Simulation summary

PW6B95-D3(BJ)//ωB97X-D3(BJ) gives the gas-phase ligand exchange HfF4 + SnCl4 → HfClF3 + SnCl3F (remark: not checked against measurements) an enthalpy of reaction at 298 K of 52.8 kJ/mol. PBEsol (partly with r2SCAN force constants) + T-matrix and Boltzmann transport predicts that Al_i in zinc blende BN (charge +1, no free-carrier scattering) (remark: the same calculation in r2SCAN missed its lab check on dopants that give free carriers; the defect's scattering is probably a little low; from a small supercell, whose images affect the defect strongly) has a κL at 300 K with 1 × 10¹⁷ defects/cm³ of 861 W/(m·K), a lattice thermal conductivity at 300 K for a defect concentration of 1 × 10¹⁸ cm⁻³ of 805 W/(m·K), a lattice heat conductivity for 1 × 10¹⁹ defects per cubic centimeter at 300 K of 556 W/(m·K) and a κph (T = 300 K, N_def = 1 × 10²⁰ cm⁻³) of 220 W/(m·K). RPBE on PBEsol geometries gives Zn replacing Ta at a ⟨100⟩ dislocation of edge character in cubic Ta [Im-3m] (Burgers vector ⟨100⟩, line along ⟨011⟩, glide plane (011), one defect per 9.3 Å of line) (remark: the same calculation in r2SCAN missed its lab check) an Eb to the dislocation, positive if attractive of 1.29 eV. HSE06 on r2SCAN geometries gives InN (P63mc) with O on 6.25% of the N sites (2.0×10²¹ cm⁻³) (periodic array of neutral dopants, at the undoped r2SCAN lattice, no spin-orbit coupling) (remark: this method missed its lab check) a ΔEBM (pristine host, rigid-band model, equal electron density) of 2.386 eV, an optical mass for the same number of electrons added to the frozen bands of the undoped host of 0.522 m_0 and an unscreened plasmon energy of the undoped host at matched electron density in the rigid-band approximation (RBA) of 2.30 eV. r2SCAN+rVV10 on r2SCAN geometries predicts that the recoil ejection of Hf from the surface of hydroxylated monoclinic HfO2(-111), with 2.3 terminal OH and 2.3 bridging OH per nm², then modified (OH replaced by F: 4.6 per nm²) (kick along the outward normal to the Hf atom, which has 5 Hf-O and 2 Hf-F bonds to the surface and lies 1.19 Å below the highest atom, 1.31 nm² cell at 0 K) (remark: not checked against measurements) has an energy required to fully detach neutral Hf without re-optimisation of any atomic positions of 26.01 eV. DD-PBE0 on HSE06 geometries predicts that Cl_Si in diamond cubic Si [Fd-3m] (charge 0, spin 1/2, about C1 symmetry, nucleus: Cl with 1 Si at 2.15 Å, part of the defect, 3.02 Å from the atom with the most spin) (remark: may be spin-contaminated) has a CQ(³⁵Cl) of -29.0 MHz and a site spin magnetisation (Voronoi-cell integration) of 0.053 electrons. rev-vdW-DF2 predicts that MoCp2Cl2 adsorbed on Mo(110) precovered with 5.7 CH3 per nm² (1.75 nm² cell) (remark: this method missed its lab check on clean surfaces; an adsorbed state may be short-lived) has an adsorption energy (negative values indicate binding) of -1.08 eV. r2SCAN predicts that an O atom (bonded to 3 In and 1 Zn; 2.64 Å from the defect) at interstitial H (charge -1; as H on metal; nearest metals In at 1.8 Å, Zn at 2.2 Å, In at 2.8 Å, In at 3.2 Å and In at 3.2 Å) in In-Ga-Zn oxide (amorphous, 10:1:1 metal atomic ratio) (remark: such values missed their lab check; a learned potential made the glass; usually not the lowest form at this charge; includes a lasting rearrangement of the glass) has a ¹⁷O quadrupole coupling constant (C_Q) of 1.84 MHz and an EFG asymmetry parameter η of 0.88. HISS gives interstitial O near the interface of amorphous HfO2 on amorphous SiO2 (4.0 Å into the amorphous SiO2 from interface 1, bonded to 2 O at charge +2, bonded to 3 Hf at charge -2) (remark: one site in one model; the defect moves or rebonds away from this site; its depth differs with its charge; the same calculation in HSE06 missed its lab check) an effective correlation energy U_eff at charge state +1 of 0.54 eV and an effective correlation energy U_eff at charge state 0 of 0.93 eV. HISS predicts that an undercoordinated C atom with three Si neighbours near the interface of 4H-SiC/SiO2 on the polar faces of the 4H-SiC (0.8 Å into the 4H-SiC from interface 2, the C face, (000-1), of 4H-SiC against SiO2, total charge 0, reaction: C-H + HF → C-F + H2) (remark: one path at one site in one model; not checked against measurements) has a forward energy barrier of 5.39 eV, a reverse energy barrier of 3.09 eV and a reaction energy of 2.30 eV. r2SCAN gives Al-terminated θ-CuAl2(001)/N-terminated TaN(0001) (WC type) coincidence interface with P on the Cu site (one solute atom per 1.08 nm², matched at 3:15 surface cells, rotated by 15°, TaN strained by 0.1% and -3.7%) (remark: this method missed its lab check; an idealized interface, with no sites tried inside the TaN; the conductor would break within itself first; the fracture surfaces are metastable) a Rice-Wang strengthening energy per solute atom (positive = strengthening, negative = embrittling), solute remaining on the CuAl2 surface of -1.22 eV and an areal change in work of separation caused by the solute (negative if embrittling), solute on the CuAl2 fracture surface of -0.18 J/m2. r2SCAN ΔSCF on r2SCAN+rVV10 geometries predicts that a C atom (bonded to 3 H and N; one of 2 alike) of intact adsorbed AlH3(NEtMe2) on hydroxylated α-Al2O3(0001) slab carrying 15.3 bridging OH groups per square nanometer of surface (coverage 0.73 per nm²) (remark: its lab check passed, but had no case like this) has a C 1s core ionization energy (relative to the vacuum level of the surface with no adsorbate, calibrated using one experimental peak) of 290.76 eV. HSE06 on r2SCAN geometries gives an H atom (of a hydroxyl; nearest O at 0.971 and 2.05 Å; its O has Zn at 2.07 Å (which has 4 O), Zn at 2.07 Å (4 O), In at 2.45 Å (4 O)) at interstitial H (charge -1; as a hydroxyl; nearest metals Zn at 2.4 Å, Zn at 2.4 Å, Ga at 2.8 Å, In at 2.9 Å and Ga at 3.0 Å) in In-Ga-Zn oxide (amorphous, 2:1:1 metal atomic ratio) (remark: such values missed their lab check, which had only other elements; a learned potential made the glass; it may ionize in a larger cell; metals trap two of the electrons, and in HSE06 such forms are almost never as stable as charge +1) a ²H NMR quadrupolar coupling parameter C_Q of 0.282 MHz and an EFG asymmetry parameter η of 0.04. optB88-vdW predicts that SnS2 [P-3m1] (1T polytype, in shear on (0001) along [-1100], other stresses relaxed) (remark: not checked against measurements; the indices depend on the axes' setting, which may be turned 180° about c from the usual one) has an engineering shear strain at peak shear stress of 12.2 %. DD-PBE0 on HSE06 geometries predicts that the V_Ga–Ti_Ga complex in β-Ga2O3 (charge +1, spin 1/2, on the Ga site with 4 O at a mean 1.84 Å and the Ga site with 4 O at a mean 1.84 Å, about C2 symmetry, nucleus: O with 2 Ga at 1.87 to 2.03 Å and 1 Ti at 2.05 Å, 3.15 Å from the atom with the most spin, mean of 2 alike) (remark: the ground state is unsure; may be spin-contaminated) has an a_iso(¹⁷O) of 55.7 MHz, an anisotropic ¹⁷O hyperfine coupling constant b (A∥ = a + 2b) of 81.6 MHz, a nuclear quadrupole coupling constant of ¹⁷O of -6.05 MHz and a site spin magnetisation (Voronoi-cell integration) of -0.503 electrons. optB88-vdW//rev-vdW-DF2 gives the reaction Rh(C2H4)2(Cp)* + H* → Rh(C2H4)2* + CpH* on Rh(111) precovered with 12.7 H per nm² (1.57 nm² cell) (remark: the same calculation in rev-vdW-DF2 missed its lab check on clean surfaces' barriers; the barrier may be too high, as the path starts above the reactants' lowest state; only an estimate, as no saddle converged) an activation energy relative to the separately adsorbed reactants of 2.04 eV.